DFT results

Within r2SCAN+rVV10, AgLaBaSe2S (Cmcm) is found to have an electric field gradient Vzz at S of -5.43 ×10²¹ V/m², a η of the EFG at S of 0.94, a S quadrupolar coupling constant CQ (absolute value) of 9.11 MHz and a highest zero-field quadrupole resonance frequency of the S nuclei of 5.19 MHz.